- NH2NH adsorbed on Cl-precovered Ru(0001) with 5.9 Cl atoms per nm², supercell area of 1.02 nm²: RPBE//rev-vdW-DF2 (remark: the same calculation in rev-vdW-DF2 missed its lab check on clean surfaces) formation energy (against NH3(g) and H2(g)) 1.52 eV, change in adsorption energy from the clean surface (positive if weaker) 0.44 eV
- CH3O on Mo(110) in the presence of preadsorbed acac (2.3 ligands/nm²), 1.75 nm² cell, acac: acetylacetonate: RPBE//rev-vdW-DF2 (remark: the same calculation in rev-vdW-DF2 missed its lab check on clean surfaces; the layer has a lower arrangement that the search missed) formation energy (against CH4(g), H2O(g) and H2(g)) 0.75 eV
- cyclo[C(CH3)(SiI2)CHCHCHCH] on ZrSi2(021), Si-terminated, axes c < a < b: optB88-vdW//rev-vdW-DF2 (remark: the same calculation in rev-vdW-DF2 missed its lab check; some starts fell apart, so it may be short-lived) formation energy (against CH4(g), SiH4(g), HI(g) and H2(g)) 3.51 eV
- CCHCHC(O)CCHCHC/Pt(111) adsorption system: rev-vdW-DF2 (remark: this method missed its lab check) formation energy (against CH4(g), H2O(g) and H2(g)) 9.59 eV
- H adatom on I-precovered, Si-terminated NiSi2(111) (6.1 I/nm²), supercell area of 1.15 nm²: rev-vdW-DF2 (remark: this method missed its lab check on clean surfaces) formation energy (against H2(g)) -0.23 eV, change in adsorption energy from the clean surface (positive if weaker) 0.05 eV
- IrCl adsorbed on N-precovered Ir(111) with 3.9 N atoms per nm², supercell area of 1.03 nm²: rev-vdW-DF2 (remark: this method missed its lab check on clean surfaces) formation energy (against Ir(s), HCl(g) and H2(g)) 0.57 eV, change in adsorption energy from the clean surface (positive if weaker) 0.56 eV
- SiH2 adsorbate on the Si-terminated (011) surface of IrSi (axis setting b < a < c) precovered with 15.3 Si atoms per nm², supercell area of 1.57 nm²: r²SCAN+rVV10//rev-vdW-DF2 (remark: the same calculation in rev-vdW-DF2 missed its lab check on clean surfaces; the surface itself rearranges; the layer is metastable) formation energy (against SiH4(g) and H2(g)) -0.85 eV
- Ni(CH3)Cl/Ni(111) adsorption system: RPBE//rev-vdW-DF2 (remark: the same calculation in rev-vdW-DF2 missed its lab check) formation energy (against Ni(s), CH4(g), HCl(g) and H2(g)) 0.73 eV
- atomic C adsorbed on Co/Si-terminated CoSi(100) precovered with 3.4 CO per nm², 1.17 nm² cell: optB88-vdW//rev-vdW-DF2 (remark: the same calculation in rev-vdW-DF2 missed its lab check on clean surfaces; the surface itself rearranges) formation energy (against CH4(g) and H2(g)) 2.47 eV, change in adsorption energy from the clean surface (positive if weaker) -0.05 eV
- N at the O site near the SiO2-on-Al0.25Ga0.75N polar-face interfaces, 2.1 Å into the amorphous SiO2 from interface 2, the N face, (000-1), of Al0.25Ga0.75N against SiO2, at a site bonded to 1 Ga + 1 Si, Fermi level at the VBM of Al0.25Ga0.75N, against N2 molecules and O2 molecules: DFT (r2SCAN) (remark: one site in one model; not checked against measurements) formation energy (charge +2) 3.82 eV, formation energy (charge +1) 4.10 eV, formation energy (charge 0) 4.96 eV, formation energy (charge -1) 6.71 eV
- interstitial-type F defect near the boundary of non-crystalline HfO2 on non-crystalline InGaZn4O7, 6.1 Å into the amorphous InGaZn4O7 from interface 1, bonded to 1 In + 1 Zn at charge -1, Fermi level at the VBM of amorphous InGaZn4O7, against F2 molecules: DFT (r2SCAN) (remark: one site in one model; not checked against measurements) formation energy (charge -1) -1.33 eV
- substitutional nitrogen (N_O) near the interface in an amorphous Al2O3-on-In3GaZn2O8 stack, both layers amorphous, 2.4 Å into the amorphous In3GaZn2O8 from interface 1, at a site bonded to 2 Ga + 1 Zn, Fermi level at the VBM of amorphous In3GaZn2O8, against N2 molecules and O2 molecules: hybrid DFT (HSE06) (remark: one site in one model; includes a wider rearrangement of the stack; not converged with the cell's size; its depth differs with its charge; not checked against measurements) formation energy (charge +5) -4.78 eV
- interstitial hydrogen in amorphous SnO2, averaged over sites, E_F = CBM, ½H2 reference: HISS (remark: a learned potential made the glass; not checked against measurements; some of its traps are shallow in r2SCAN, and may ionise in a larger cell) formation energy (charge -1) -0.06 eV
- interstitial O near the SiO2/Si(110) interface, 1.2 Å into Si from interface 2, q=0 bonding 2 Si, q=-2 bonding 2 Si, E_F at VBM(Si), O2 molecule reservoir: HISS (remark: one site in one model; not checked against measurements) formation energy (charge 0) -3.81 eV
- interstitial H near the interface of nitrided SiO2 on Si0.75Ge0.25(110) strained to Si, 9.5 Å into the Si0.75Ge0.25 from interface 1, bonded to 2 Si at charge +1, bonded to 1 Si at charge -1, Fermi level at the VBM of Si0.75Ge0.25, against H2 molecules: DFT (r2SCAN) (remark: one site in one model; not checked against measurements) formation energy (charge +1) 1.22 eV, formation energy (charge 0) 1.65 eV, formation energy (charge -1) 1.82 eV
- interstitial-type H defect near the boundary of non-crystalline Al2O3 on non-crystalline Si3N4, depth of 2.4 Å in amorphous Si3N4 from interface 2, 1 N neighbor(s) in charge state +1, 1 Si neighbor(s) in charge state -1, E_F = E_VBM of a-Si3N4, referenced to molecular H2: DFT (r2SCAN) (remark: one site in one model; its depth differs with its charge; not checked against measurements) formation energy (charge +1) -2.41 eV
- Ni(tmeda) adsorbed on Al-terminated Ni2Al3(10-11), tmeda: tetramethylethylenediamine: optB88-vdW//rev-vdW-DF2 (remark: the same calculation in rev-vdW-DF2 missed its lab check) formation energy (against Ni(s), CH4(g), NH3(g) and H2(g)) 3.67 eV
- SiHCl2 on Cl-precovered (5.7 nm⁻²) Ni-terminated δ-Ni2Si(100), b<a<c, supercell area of 1.05 nm²: optB88-vdW//rev-vdW-DF2 (remark: the same calculation in rev-vdW-DF2 missed its lab check on clean surfaces; the layer rearranges into a higher form than its reference, and a lower one may exist) formation energy (against HCl(g), SiH4(g) and H2(g)) -2.79 eV, change in adsorption energy from the clean surface (positive if weaker) 0.45 eV
- Al2O3/GaN(0001) with O_N near the interface, 1.1 Å into the GaN from interface 2, the N face, (000-1), of GaN against Al2O3, at a site bonded to 1 Al + 3 Ga, Fermi level at the VBM of GaN, against O2 molecules and N2 molecules: DFT (r2SCAN) (remark: one site in one model; not checked against measurements) formation energy (charge +1) -4.16 eV
- H adatom on Rh(111) with a preadsorbed methylcyclopentadienyl coverage of 1.9 nm⁻², supercell area of 1.57 nm²: optB88-vdW//rev-vdW-DF2 (remark: the same calculation in rev-vdW-DF2 missed its lab check on clean surfaces) formation energy (against H2(g)) -0.43 eV
- missing O atom near the interface of amorphous La2O3 with amorphous SiO2, 4.0 Å deep in amorphous La2O3 measured from interface 2, site bonded to 4 La atoms, Fermi level at its own VBM, O2 molecules as reservoir: hybrid DFT (HSE06) (remark: one site in one model; the defect moves or rebonds away from this site; not converged with the cell's size; a lower structure may be missing; not checked against measurements) formation energy (charge +2) -2.10 eV
- AlH2 adsorbed on Al/Ru-terminated RuAl(110): RPBE//rev-vdW-DF2 (remark: the same calculation in rev-vdW-DF2 missed its lab check) formation energy (against Al(s) and H2(g)) -1.49 eV
- AlH(iPr-amd) adsorbed on Al/Cu-terminated θ-CuAl2(101), iPr-amd: N,N'-diisopropylacetamidinate: rev-vdW-DF2 (remark: this method missed its lab check) formation energy (against Al(s), CH4(g), NH3(g) and H2(g)) 4.77 eV
- near-interface oxygen vacancy in the a-Al2O3/SnO(001) stack, 2-coordinate site (bonded to Al) in a-Al2O3, 0.8 Å away from interface 2, electron chemical potential at the SnO VBM, O2 molecules as reservoir: HISS (remark: one site in one model; not checked against measurements) formation energy (charge +1) 6.33 eV, formation energy (charge 0) 6.09 eV